Calculated properties

crystal & space group & functional & magnetization M [μ_B/atom] \\
\hline
Ca3Ag3Mg4F17 & Pmc21 & r²SCAN+rVV10 & 0.00 \\
Th$_{3}$Co & Pnma, orthorhombic & DFT-r2SCAN & 0.00 \\